With HSE06, we obtain for triclinic V2TiHfO8 (P1) a maximum local spin moment of 0.780 Bohr magnetons.
Calculations on orthorhombic SnSi2 (Imm2) with PBEsol yield a unit-cell parameter a of 4.096 Å, a cell length b of 12.29 Å, a c lattice constant of 5.810 Å, a calculated density of 3.971 g/cc, a nearest-neighbor distance averaged over all atoms of 2.433 Å and a closest contact distance among atoms other than hydrogen of 2.349 Å.
Calculations on rocksalt magnesium monoxide (001) (10.6 Å slab) with vdW-DF yield a calculated E_g^dir of 3.725 eV. As measured, bulk MgO (Fm-3m) has a band gap of 7.7 eV (direct, optical).
With PBE, we obtain for rhombohedral AlGaP2 (11-20) (R3m) (11.6 Å slab) an EA of 4.46 eV.
Calculations on the (100) surface plane of stishovite (silicon(IV) oxide) (P4_2/mnm) (6.3 Å slab) with vdW-DF-cx yield an ionisation energy of 8.85 eV. In experiments on SiO2 (amorphous), the ionisation energy is 9.4 eV.
With LDA, we obtain for Cd substituting for Li in LiSiNO (Pca21) (1 in 8) (remark: doubtful) a total magnetization of the cell of 0.003 Bohr magnetons and a maximum local spin moment of 0.001 Bohr magnetons.
Calculations on a Zr-on-Ti substitution in cubic TiHf3N4 (Pm-3m) (1 of 4 replaced) with PBEsol yield a unit-cell parameter a of 4.452 Å, an average nearest-neighbor distance at the 6-coordinate dopant site of 2.280 Å and a ΔV_atom/V_atom of 1.133 %.
With PBEsol, we obtain for the (11-20) surface of Ge5Si2C (P3m1) (3.8 Å film) an ionisation energy of 4.96 eV.
With PBEsol, we obtain for YAlO3 (R32) a CBM effective mass of 0.48 mₑ.
Calculations on a B-on-Si substitution (site 2 of 2) in tetragonal GeSi3O8 (P-4) (1 of 6 replaced) with PBE (remark: doubtful: it includes the strain energy of another functional's geometry) yield a substitution energy E_sub of 4.31 eV.
Calculations on a sheet of SnHfO3 (R-3) (1 layer) with rev-vdW-DF2 yield a calculated band gap E_g of 3.54 eV.
Calculations on monoclinic zirconium(IV) oxide (010) (10.5 Å slab) with rigid-ion Morse (force field) yield a surface energy per unit area of 3.87 J/m2. Measurements on ZrO2 (monoclinic, P21/c) find a mean surface energy of 3.4 J/m² (surface enthalpy, anhydrous surface, averaged over facets, calorimetry on nanoparticles).
Calculations on a neutral Sc vacancy (site 3 of 4) in monoclinic heptascandium decachloride (C2/m) (51-site supercell, μ_Cl at the Cl-rich limit) with PBEsol yield a formation enthalpy of -2.77 eV.
With r2SCAN, we obtain for tetragonal ruthenia (001) (P4_2/mnm) (10.8 Å slab) a surface energy per unit area of 2.00 J/m2.
Calculations on tetragonal calcium pernitride (I4/mmm) with PBEsol yield a ΔH_f of -0.62 eV atom⁻¹.
With MACE-MPA-0 (machine-learned potential), we obtain for cubic Ga6MnLa2 (Fm-3m) (remark: without LO-TO splitting) a highest Γ-point phonon frequency of 196 cm^-1.
With PBE, we obtain for perovskite barium zirconium trisulfide (001) (Pnma) (10.6 Å slab) an ionisation energy of 5.75 eV.
Calculations on trigonal Mg2AsI (P3m1) with PET-OMat-S (machine-learned potential) yield a cell volume per atom of 27.3 Å3/atom.
Calculations on a neutral Sn-on-Se antisite defect (site 2 of 3) in trigonal SnHfSSe3 (P3m1) (24-atom supercell) with HSE06 (remark: doubtful: the moment doesn't fit the electron count, so bands are partly filled on this k-mesh) yield a calculated largest gap near E_F of 0.286 eV, a calculated energy separation between the highest filled and lowest empty states of 0.000 eV, a total magnetization of the cell of 0.997 Bohr magnetons and a maximum local spin moment of 0.119 Bohr magnetons.
With PBE+D3(BJ), we obtain for HfSeTe (Cm) a DOS near E_F (about ±0.4 eV) of 0.219 states/eV per atom.
Calculations on tetragonal Ga3Nb (100) (I4/mmm) (9.4 Å slab) with PBEsol yield a nearest-neighbor distance averaged over all atoms of 2.668 Å, a vertical distance between the film's topmost and bottommost nuclei of 7.739 Å and a minimum nearest-neighbour distance of 2.593 Å.
With PBEsol, we obtain for a neutral S vacancy in β-disodium disulfide (P6_3/mmc) (32-site supercell, μ_S at the S-rich limit) a formation enthalpy of 0.75 eV.
With rSCAN, we obtain for cubic WIn (Pm-3m) (remark: doubtful: it includes the strain energy of another functional's geometry) a ΔH_mix from the Im-3m end members W and In of 982.3 meV/atom.
With PBE, we obtain for CdMn3Te4 (P-3m1) (remark: not the ground state) a net magnetic moment μ of 1.61 μ_B/atom.
With vdW-DF2, we obtain for trigonal Ga2AsSb (11-20) (P3m1) (8.4 Å slab) an EA of 4.04 eV.
Calculations on a neutral Ba vacancy (site 1 of 2) in Ba2Sr2MoRuO8 (Amm2) (28-atom cell, from the pure elements) with PBE yield a formation enthalpy of 4.44 eV.
With PBE, we obtain for monoclinic ZnMgO2 (Cm) (at a (10-10) biaxial strain of -2%) a calculated largest gap near E_F of 1.705 eV and a calculated energy separation between the highest filled and lowest empty states of 1.705 eV. Experiment gives Mg0.5Zn0.5O (alloy) a band gap of 4.5 eV (film).
With PBE, we obtain for the (010) surface of NbWB2 (Amm2) (4.8 Å film) a DOS near E_F (about ±0.2 eV) of 0.740 states/eV per atom.
With PBEsol, we obtain for tetragonal TiZrSr2O6 (I4/m) a unit-cell parameter a of 5.605 Å and a c lattice constant of 8.071 Å.
Calculations on Co4NiPt3B4 (Amm2) with PBEsol yield a calculated band gap E_g of 0.00 eV.
Calculations on a neutral O interstitial in Ge2N2O (Cmc21) (30-atom cell, from the pure elements) with PBE (remark: doubtful: it includes the strain energy of another functional's geometry) yield a formation enthalpy of 1.14 eV.
With mBJ, we obtain for rhombohedral Al4InLu3O12 (R3) a CBM effective mass of 0.57 mₑ.